With r2SCAN meta-GGA, we obtain for PdCu₂Au₄ in P4/mmm, no. 123 (remark: doubtful) a ΔE_mix vs. P4/mmm PdAu₆ and P4/mmm PdCu₆ of -62.81 meV per atom.

With DFT (PBEsol), we obtain for Al₂CS in I-42d, no. 122 a compression modulus of 117 GPa.

With optPBE-vdW, we obtain for the (010) surface of Mg₂Nb₂O₇ in C2/m, no. 12 (slab thickness = 4.4 Å) an ionization potential (IP) of 6.7 eV.

Calculations on La substituting for Ba in LiBaP in P-6m2 (1 in 8) with r2SCAN+rVV10 (remark: doubtful: the moment doesn't fit the electron count, so bands are partly filled on this k-mesh) yield a computed largest energy gap near the Fermi level of 0.771 eV and a computed energy of the lowest unoccupied state relative to the highest occupied state of 0.000 eV.